Calculated properties

tetragonal Sc4ZrRu5 in P4/mmm, (110)-oriented surface, slab thickness = 9.0 Å
functional: GGA-PBEsol
surface energy: 2.19 J/m2